First-principles data

DFT (r2SCAN) predicts that an In atom (bonded to 6 O; 3.85 Å from the defect) at an O vacancy (charge 0; the missing O was bonded to 2 Ga and 1 Zn; nearest metals Ga at 1.6 Å, Ga at 1.6 Å, Zn at 2.0 Å, Zn at 3.8 Å and In at 3.8 Å) in non-crystalline InGaZnO$_4$ (remark: such values missed their lab check, which had only other elements; a learned potential made the glass) has a quadrupole coupling constant C_Q of ¹¹⁵In of -231 MHz and a η (EFG) of 0.73.